First-principles data

We ran transition-state theory on rev-vdW-DF2//r2SCAN+rVV10 on the ligand transfer F* + Zn(CH3)2 → CH3* + ZnF(CH3), which hands CH3 to the added Al atom (originally bonded to 5 F) on AlF3/α-AlF3(01-12) with one AlF3 unit added (1.92 nm² supercell) (remark: r2SCAN+rVV10 missed its lab check on barriers; the products lie above the transition state) and found that its log10 of the rate of crossing the barrier in s⁻¹ (from the gas at 1 Torr, per free site, 150 °C) is -5.4, its log10 of the rate of crossing the barrier in s⁻¹ (from the gas at 1 Torr, per free site, 250 °C) is -4.0, its log10 of the rate of crossing the barrier in s⁻¹ (from the gas at 1 Torr, per free site, 350 °C) is -3.1, its log10 of the rate constant of crossing the barrier in s⁻¹ (from the adsorbed state, 150 °C) is -0.2, its log10 of the rate constant of crossing the barrier in s⁻¹ (from the adsorbed state, 250 °C) is 2.5 and its log10 of the rate constant of crossing the barrier in s⁻¹ (from the adsorbed state, 350 °C) is 4.3.

We ran transition-state theory on RPBE//r2SCAN+rVV10 on the reaction O-Ti(OtBu)3* + H2O → O-Ti(OH)(OtBu)2* + tBuOH (co-reactant's ligand exchange; following O-H* + Ti(OtBu)4 → O-Ti(OtBu)3* + tBuOH; the grafted Ti is bonded to one O and one OH of the surface) on hydroxylated (001) surface of anatase TiO2, bearing 4.7 terminal OH groups per square nanometre (1.28 nm² supercell) (remark: r2SCAN+rVV10 missed its lab check on barriers; the products lie above the transition state) and found that its log10 of the rate of crossing the barrier in s⁻¹ (from the gas at 1 Torr, per free site, 100 °C) is -2.6, its log10 of the rate of crossing the barrier in s⁻¹ (from the gas at 1 Torr, per free site, 200 °C) is -1.7, its log10 of the rate of crossing the barrier in s⁻¹ (from the gas at 1 Torr, per free site, 300 °C) is -1.1, its log10 of the rate of crossing the barrier in s⁻¹ (from the gas at 1 Torr, per free site, 400 °C) is -0.7, its log10 of the rate constant of crossing the barrier in s⁻¹ (from the adsorbed state, 100 °C) is 3.2 and its log10 of the rate constant of crossing the barrier in s⁻¹ (from the adsorbed state, 200 °C) is 5.2.

We ran transition-state theory on rev-vdW-DF2//r2SCAN+rVV10 on the etch step H(g) → H (on the site's neighbour N), with the surface's Si-N parted (the first reaction of H• near the Si-N back bond of (*N)2SiF2; once the site has reacted with 1 HF) on amorphous Si3N4 surface with 4.3 F/nm² and 4.3 NH/nm² (near the site: one N that starts bonded to Si at 1.72, Si at 1.74 and Si at 1.77 Å, 1.16 nm² cell) (remark: r2SCAN+rVV10 missed its lab check on barriers; another bond may react more easily; its edge-sharing tetrahedra may be unusually reactive; one patch of a glass that a learned potential made; one site of one small amorphous model; semilocal DFT tends to lower or remove radicals' barriers; the surface is metastable, as it has a lower form) and found that its log10 of the rate of crossing the barrier in s⁻¹ (from the gas at 1 Torr, per free site, 25 °C) is -1.4, its log10 of the rate of crossing the barrier in s⁻¹ (from the gas at 1 Torr, per free site, 250 °C) is 1.3, its log10 of the rate of crossing the barrier in s⁻¹ (from the gas at 1 Torr, per free site, 600 °C) is 2.7 and its log10 of the rate constant of crossing the barrier in s⁻¹ (from the adsorbed state, 25 °C) is 3.9.

When the ligand transfer F* + SiCl2(CH3)2 → Cl* + SiFCl(CH3)2, which hands Cl to a top Pb atom (originally bonded to 7 F) on β-PbF2(111) slab (1.35 nm² supercell) is calculated with transition-state theory on r2SCAN+rVV10 (remark: this method missed its lab check on barriers; a barrierless path may exist; a lower path may exist), the log10 of the rate of crossing the barrier in s⁻¹ (from the gas at 1 Torr, per free site, 150 °C) is 2.7, the log10 of the rate of crossing the barrier in s⁻¹ (from the gas at 1 Torr, per free site, 250 °C) is 2.3, the log10 of the rate of crossing the barrier in s⁻¹ (from the gas at 1 Torr, per free site, 350 °C) is 2.0, the log10 of the rate constant of crossing the barrier in s⁻¹ (from the start of the path, 150 °C) is 9.2, the log10 of the rate constant of crossing the barrier in s⁻¹ (from the start of the path, 250 °C) is 9.7 and the log10 of the rate constant of crossing the barrier in s⁻¹ (from the start of the path, 350 °C) is 10.0.